| Formula | Space group | System | Method | Theoretical minimum direct band gap [eV] |
|---|---|---|---|---|
| RbB2NbO6 | R-3, #148 | cell parameters taken from KB2NbO6 | GW (G₀W₀@HSE06) | 5.076 |
| HgZnSeS | Cc, #9 | -2.4% [010] uniaxial strain | GGA-PBEsol | 0.260 |